Computed values

Calculations on hexagonal CoSe (cobalt(II) selenide) (space group P6<sub>3</sub>/mmc) (-2.4% axial strain in the [0001] direction) with GGA-PBE yield a density of states within about 0.2 eV of the Fermi energy of 0.892 states/eV per atom.
Calculations on orthorhombic CoMn (space group Pmmn) with r²SCAN yield a density of states within about 0.2 eV of the Fermi energy of 1.453 states/eV per atom.
With GGA-PBE, we obtain for VBC (space group P-6m2) (+2.4% biaxial strain in the (11-20) plane) a density of states within about 0.2 eV of the Fermi energy of 0.603 states/eV per atom and an average Fermi velocity of 3.999 10⁵ m/s.
With GGA-PBEsol, we obtain for a sheet of ZrSeTe a density of states within about 0.2 eV of the Fermi energy of 0.307 states/eV per atom.